DFT results

compound	method	remark	result
NbN(100)–1L PbI2 interface	r2SCAN+rVV10 with HSE06 band edges	the sheet didn't stay whole; this method failed a lab check: a barrier's change between two contacts, against spectra	p-type Schottky barrier 2.38 eV
HfSiO4/GaN	r2SCAN with hybrid band edges	a learned potential made the glass	ΔE_v (hole barrier) 1.49 eV